Calculated properties

Within rev-vdW-DF2, the band of the O-H stretch of weakly hydrogen-bonded OH bonded to Si (the lower in wavenumber of 2 such; 4 modes per cell) at the reacting site before the step O-H* + MoOCl4 → O-MoOCl3* + HCl on hydroxylated (101) face of α-cristobalite SiO2 with 4.9 OH nm⁻² present as single silanols (1.6 nm² cell) is found to have a mean bond distance of the stretching bonds of 0.981 Å.